Calculated properties

Within DFT-r2SCAN, Cs5GdO4 (P21) (remark: the magnetic order is undecided) is found to have a largest local moment of 6.80 Bohr magnetons, a magnetization of 0.28 T and a magnetic energy difference ΔE = E_other − EFM (lowest-energy other order) of 0.0 meV per magnetic atom.